DFT results

* a-InGaZnO4 cooled at a rate of 270 × 10¹² K/s, Zn atom (neighbours O at 1.92, 2.07, 2.07, 2.09 and 2.12 Å; nearest metal Zn at 3.02 Å; 4.39 Å from the defect) at interstitial H (charge 0; as H on metal; nearest metals Zn at 1.8 Å, Ga at 2.0 Å, Zn at 2.7 Å, In at 3.1 Å and Ga at 3.1 Å): LAK on r2SCAN geometries (remark: a learned potential made the glass; the structure isn't a minimum in HSE06; the isotropic part lacks core polarization; this form is never the stable one in HSE06) A_iso(⁶⁷Zn) -4.9 MHz, ⁶⁷Zn hyperfine tensor eigenvalue closest to zero -3.5 MHz, intermediate-magnitude ⁶⁷Zn A-tensor principal component -4.5 MHz, principal ⁶⁷Zn hyperfine coupling constant of largest magnitude -6.6 MHz
* amorphous GaZnO_x (Ga/Zn = 1/5), Zn atom (neighbours O at 1.94, 1.96 and 1.98 Å; nearest metal Ga at 2.80 Å; 1.84 Å from the defect) at an O vacancy (charge +1; the missing O was bonded to 1 Ga and 3 Zn; nearest metals Ga at 1.7 Å, Zn at 1.8 Å, Zn at 2.8 Å, Zn at 2.8 Å and Zn at 3.1 Å): r2SCAN (remark: not checked against measurements; a learned potential made the glass; the isotropic part lacks core polarization; this form is never the stable one in HSE06) A_iso(⁶⁷Zn) 97.0 MHz, ⁶⁷Zn hyperfine tensor eigenvalue closest to zero 85.0 MHz, intermediate-magnitude ⁶⁷Zn A-tensor principal component 90.0 MHz, principal ⁶⁷Zn hyperfine coupling constant of largest magnitude 116 MHz